Calculated properties

With r²SCAN+rVV10, we obtain for C14H10Cl2N2 (space group P2_1/c, monoclinic) an average Bader volume of C of 10.2 Å³, an average Bader volume of H of 6.1 Å³, an average Bader volume of N of 14.8 Å³ and an average Bader volume of Cl of 29.0 Å³.

Calculations on Y2Pt2Al3 (space group C2/m) with DFT-r2SCAN yield an average Bader volume of Y of 15.9 Å³, an average Bader volume of Pt of 34.3 Å³ and an average Bader volume of Al of 12.0 Å³.

With DFT-r2SCAN, we obtain for CoAuSe4 (cobalt gold selenide) (space group P2/m, monoclinic) an average Bader volume of Co of 10.7 Å³, an average Bader volume of Au of 22.1 Å³ and an average Bader volume of Se of 23.2 Å³.

Calculations on UWO5 (uranium tungsten oxide) (space group P222_1, orthorhombic) with r²SCAN+U yield an average Bader volume of U of 15.2 Å³, an average Bader volume of W of 10.4 Å³ and an average Bader volume of O of 14.5 Å³.

With r²SCAN+rVV10, we obtain for C26H30O19 (space group C2, monoclinic) an average Bader volume of C of 7.4 Å³, an average Bader volume of H of 4.1 Å³ and an average Bader volume of O of 15.8 Å³.

With r²SCAN+rVV10, we obtain for Cs3PrPm2S6 (cesium praseodymium promethium sulfide) (space group C2/m, monoclinic) an average Bader volume of Cs of 36.4 Å³, an average Bader volume of Pr of 20.1 Å³, an average Bader volume of Pm of 18.8 Å³ and an average Bader volume of S of 33.6 Å³.

Calculations on Tl2Ba4O6(CO3) (space group Cm, monoclinic) with DFT-r2SCAN yield an average Bader volume of Tl of 18.6 Å³, an average Bader volume of Ba of 23.9 Å³, an average Bader volume of C of 2.8 Å³ and an average Bader volume of O of 15.5 Å³.

With DFT-r2SCAN, we obtain for the Ti-Ni-Ga compound Ti2NiGa3 (space group Pmm2, orthorhombic) an average Bader volume of Ti of 11.1 Å³, an average Bader volume of Ni of 15.1 Å³ and an average Bader volume of Ga of 16.7 Å³.

With DFT-r2SCAN, we obtain for the Sc-Ag-Al compound Sc3AgAl (space group Cmcm, orthorhombic) an average Bader volume of Sc of 14.8 Å³, an average Bader volume of Ag of 28.7 Å³ and an average Bader volume of Al of 29.6 Å³.

With r²SCAN+rVV10, we obtain for Ba6Sb2PS (space group P21/c) an average Bader volume of Ba of 34.1 Å³, an average Bader volume of Sb of 64.2 Å³, an average Bader volume of P of 42.0 Å³ and an average Bader volume of S of 36.9 Å³.

Calculations on LiI7 (lithium iodide) (space group P-1, triclinic) with r²SCAN+rVV10 yield an average Bader volume of Li of 4.3 Å³ and an average Bader volume of I of 46.4 Å³.

Calculations on Ta5GaGe2 (tantalum gallium germanide) (space group I4/mcm, tetragonal) with DFT-r2SCAN yield an average Bader volume of Ta of 15.9 Å³, an average Bader volume of Ga of 15.7 Å³ and an average Bader volume of Ge of 18.4 Å³.

Calculations on NpSiH (space group Cmcm) with DFT-r2SCAN yield an average Bader volume of Np of 20.1 Å³, an average Bader volume of Si of 20.2 Å³ and an average Bader volume of H of 6.0 Å³.

Calculations on RbMgScO3 (rubidium magnesium scandium oxide) (space group Cmcm, orthorhombic) with DFT-r2SCAN yield an average Bader volume of Rb of 22.0 Å³, an average Bader volume of Mg of 5.0 Å³, an average Bader volume of Sc of 9.0 Å³ and an average Bader volume of O of 16.1 Å³.

Calculations on the Ca-Mg-Au-In compound CaMgAuIn (space group C2/m, monoclinic) with DFT-r2SCAN yield an average Bader volume of Ca of 15.4 Å³, an average Bader volume of Mg of 13.5 Å³, an average Bader volume of Au of 38.6 Å³ and an average Bader volume of In of 27.6 Å³.

Calculations on vanadium arsenide (space group I4_1md, tetragonal) with DFT-r2SCAN yield an average Bader volume of V of 10.8 Å³ and an average Bader volume of As of 19.6 Å³.